Computed values

With PBEsol, we obtain for tetragonal Hg₂SiS₄ [I-42m] (remark: without LO-TO splitting) an ω_max(Γ) of 514 cm⁻¹.
Calculations on rhombohedral AlGaIn₃N₅ [R3m] ((10-10) in-plane biaxial strain of +1.5%) with PBEsol (remark: without LO-TO splitting) yield an ω_max(Γ) of 735 cm⁻¹.
With PBEsol, we obtain for tetragonal GaIn₂AsSb₂ [P-4m2] (at p = 2 GPa) (remark: without LO-TO splitting) an ω_max(Γ) of 224 cm⁻¹.
Calculations on orthorhombic V₂HfC₂ [Immm] with PBEsol (remark: without LO-TO splitting) yield an ω_max(Γ) of 711 cm⁻¹.